crystal  space group  system  functional  result
MgCu$_{2}$SiSeTe$_{3}$  No. 8  +0.75% biaxial strain in the (001) plane  r2SCAN meta-GGA  lowest zone-centre optic mode frequency (negative when imaginary) 53.01 cm^-1
TiSiO$_{4}$  No. 65  at 15 GPa  DFT (PBEsol)  lowest zone-centre optic mode frequency (negative when imaginary) 119.6 cm^-1; directionally averaged lattice thermal conductivity κ$_{L}$ at 300 K 38.41 W m-1 K-1; isotopically pure lattice thermal conductivity κ$_{pure}$ at 300 K, averaged over x, y and z 38.88 W m-1 K-1
Heusler Co$_{2}$FeIn  No. 225  -  r2SCAN meta-GGA  lowest zone-centre optic mode frequency (negative when imaginary) 184.9 cm^-1
AgFe$_{2}$IO$_{6}$  No. 146  -  SevenNet-0 (machine-learned potential)  lowest zone-centre optic mode frequency (negative when imaginary) 73.71 cm^-1